Calculated properties

Compound & Symmetry & Case & Theory & Remark & Result & measured \\
\hline
rhombohedral InSbSTe2 & R3m & two-dimensional crystal, 1 layer & r2SCAN+D3(BJ) & - & theoretical electronic band gap 0.37 eV & - \\
trigonal MnCdTe2(10-10) surface & P-3m1 & 11.0 Å film & PBEsol & not the ground state & D(E) averaged from about 0.2 eV below to about 0.2 eV above E_F 0.295 states/eV per atom; spin polarisation in the vicinity of the Fermi level 1.38 %; maximum local spin moment 4.356 μB & - \\
cubic AlB3P4 & P-43m & - & PBEsol & - & theoretical electronic band gap 0.82 eV & - \\
orthorhombic FeNi & Cmmm & - & PBE & - & cell length a 3.583 angstrom; b lattice parameter 10.74 angstrom; length of lattice vector c 3.538 angstrom; ρ 8.381 g/cc; average distance from each atom to its closest neighbor 2.509 angstrom; minimum distance between any two atoms 2.501 angstrom & FeNi (tetrataenite, P4/mmm): density 8.275 g/cm³ (calculated from cell) \\
monoclinic Cu4Co & C2/m & - & PBEsol & - & cell length a 8.335 angstrom; b lattice parameter 2.472 angstrom; length of lattice vector c 6.168 angstrom; ρ 9.335 g/cc; average distance from each atom to its closest neighbor 2.472 angstrom; ∠(a, c) of the conventional cell 118.8 deg & - \\
tetragonal ordered CsBr0.5Cl0.5 & P4/mmm & - & PBE & doubtful: it includes the strain energy of another functional's geometry & mixing energy relative to CsCl and CsBr in the Pm-3m structure 6.568 meV/atom & - \\
orthorhombic PtTiSi2 & Pmn21 & - & PBE & - & cell length a 3.566 angstrom; b lattice parameter 5.519 angstrom; length of lattice vector c 6.310 angstrom; ρ 7.999 g/cc; average distance from each atom to its closest neighbor 2.528 angstrom; minimum distance between any two atoms 2.511 angstrom & - \\
Ga2TeSe & P63mc & - & SCAN & doubtful & electron effective mass m* 0.13 m0 & - \\
monoclinic molybdenum(IV) telluride (MoTe2) & P21/m & two-dimensional crystal, 1 layer & LDA & - & D(E) averaged from about 0.2 eV below to about 0.2 eV above E_F 0.266 states/eV per atom & - \\
trigonal ordered Ga0.25Al0.75N & P3m1 & C at the N position (site 4 of 4), under +3% of biaxial strain in the (0001) plane, 6.25% C & r2SCAN+D3(BJ) & - & theoretical electronic gap between occupied and empty levels 0.320 eV & - \\
monoclinic ordered CGe0.5Si2.5(0 1 0) surface & Cm & 14.2 Å film & PBE & - & average distance from each atom to its closest neighbor 1.901 angstrom; distance between the top and bottom atomic planes of the slab 13.27 angstrom; minimum distance between any two atoms 1.541 angstrom & - \\
trigonal MoSnCdO6 & P312 & - & revTPSS & - & theoretical electronic band gap 1.87 eV & - \\
15R-ZnS & R3m & (11-20) surface, 7.7 Å film & PET-OMAD-S (machine-learned potential) & - & surface energy γ 0.48 J/m^2 & - \\
trigonal Ga2NAs(11-20) surface & P3m1 & 3.6 Å film & LDA & doubtful: it includes the strain energy of another functional's geometry & surface energy γ 0.45 J/m^2 & - \\
monoclinic ordered CdS0.5Se0.375Te0.125 & Pm & - & PBE & - & volume 28.6 Å³/atom & - \\
SnGeS2Se2 & Cm & sheet, 1 layer & revPBE+D3(BJ) & - & electron effective mass m* 0.31 m0 & - \\